First-principles data

| compound | symmetry | case | method | result |
|---|---|---|---|---|
| ordered Cd0.5Mg0.5Se0.25S0.75 | C2 | - | PET-MAD-S 1.6 (machine-learned potential) | Hill shear modulus 17.82 GPa; Young's modulus (Voigt–Reuss–Hill average) 48.36 GPa; ν (Hill average) 0.357; vL (polycrystal) 4.620 km/s; transverse acoustic velocity vT in polycrystalline form 2.177 km/s; θD^el 250.2 K |
| Ca2Sn3O8 | C2/m | +2% uniaxial strain along [010], other dimensions held | AM05 | computed band-gap energy 2.59 eV |